a fit to the RPA's screening (on r²SCAN's bands) gives CdLi2O2 (P-3m1, trigonal) a range-separation parameter μ of 1.39 Å⁻¹. a fit to the RPA's screening (on r²SCAN's bands) predicts that Li5O5Ta (C2/m, monoclinic) has a range-separation parameter μ of 1.34 Å⁻¹.